Simulation summary

tetragonal TaNb2C3 (100) surface (space group P4/nmm, tetragonal), 4.7 Å film by r²SCAN+SOC → surface formation energy 3.45 J/m2
tetragonal Fe2HfF8 (110) surface (space group I-42m, tetragonal), 7.0 Å film by HSE → surface formation energy 0.55 J/m2
monoclinic ScBN2 (001) surface (space group C2/m, monoclinic), 14.6 Å film by PET-OMAD-S (machine-learned potential) → surface formation energy 0.60 J/m2
NiCu6 (space group C2/m), (001) surface, 15.0 Å film by GGA-PBEsol → surface formation energy 1.93 J/m2
tetragonal Nb5Mo4Al (101) surface (space group P4/mmm, tetragonal), 9.5 Å film by PET-OMat-S (machine-learned potential) → surface formation energy 2.66 J/m2
trigonal KNaTeBr6 (11-20) surface (space group P312, trigonal), 7.3 Å film by r²SCAN+rVV10 → surface formation energy 0.24 J/m2
tetragonal SrZn2InGa (100) surface (space group I4mm, tetragonal), 4.4 Å film by r²SCAN+SOC (remark: doubtful: it includes the strain energy of another functional's geometry) → surface formation energy 0.85 J/m2
tetragonal AgHg2AlS4 (100) surface (space group I-42m, tetragonal), 14.4 Å film by LDA (remark: doubtful: it includes the strain energy of another functional's geometry) → surface formation energy 0.54 J/m2
hexagonal CaMg6Zn6 (10-11) surface (space group P6/mmm, hexagonal), 8.4 Å film by optB88-vdW (remark: doubtful: it includes the strain energy of another functional's geometry) → surface formation energy 1.09 J/m2
rhombohedral Au2SbTe (11-20) surface (space group R-3m, rhombohedral), 8.1 Å film by MACE-MPA-0 (machine-learned potential) → surface formation energy 0.40 J/m2
hexagonal Fe3As (10-10) surface (space group P6_3/mmc, hexagonal), 13.0 Å film by LDA (remark: doubtful: it includes the strain energy of another functional's geometry) → surface formation energy 1.78 J/m2
orthorhombic IrNiGe2 (010) surface (space group Pmc2_1, orthorhombic), 11.9 Å film by HSE (remark: doubtful: it includes the strain energy of another functional's geometry) → surface formation energy 2.49 J/m2
monoclinic ScNbO4 (110) surface (space group C2/m, monoclinic), 7.4 Å film by r²SCAN → surface formation energy 0.74 J/m2
hexagonal Cu3In (0001) surface (space group P6_3/mmc, hexagonal), 4.3 Å film by PET-OMat-S (machine-learned potential) → surface formation energy 1.00 J/m2
monoclinic Ca3Hf2TaN6 (100) surface (space group C2/m, monoclinic), 6.9 Å film by r²SCAN → surface formation energy 1.21 J/m2
orthorhombic SrGaBi (100) surface (space group Pnma, orthorhombic), 12.5 Å film by GGA-PBEsol → surface formation energy 0.69 J/m2